Calculated properties

1. Ca2CdWO6 in R3: r2SCAN volumetric mass density 5.979 g/cc, ⟨d_NN⟩ 2.029 Å, unit-cell parameter a 5.637 Å, average distance from the W site to its 6 nearest neighbors 1.929 Å
2. Cu7Si in Fm-3m, -0.5% uniaxial strain along [110]: r2SCAN volumetric mass density 8.543 g/cc, ⟨d_NN⟩ 2.522 Å, minimum first-shell distance around Si 2.522 Å, d_max from Si to its first coordination shell 2.536 Å, average strain perpendicular to the loading direction 0.161 %
3. vacancy-ordered double perovskite Cs2HfBr6 in Fm-3m: r2SCAN volumetric mass density 4.646 g/cc, ⟨d_NN⟩ 2.900 Å, unit-cell parameter a 10.97 Å, average distance from the Hf site to its 6 nearest neighbors 2.619 Å; vs experiment: a = 10.91 Å (K2PtCl6 type)
4. ErGeS in P4/nmm: PBEsol volumetric mass density 7.478 g/cc, ⟨d_NN⟩ 2.684 Å, unit-cell parameter a 3.748 Å, cell length c 8.597 Å, average distance from the Er site to its 9 nearest neighbors 2.950 Å